First-principles data

C16 Zr$_{2}$Ni (I4/mcm) by isotropic Eliashberg theory in r²SCAN => superconducting temperature by isotropic Eliashberg theory in r2SCAN 4.4 K; vs observed: superconducting temperature = 1.52 K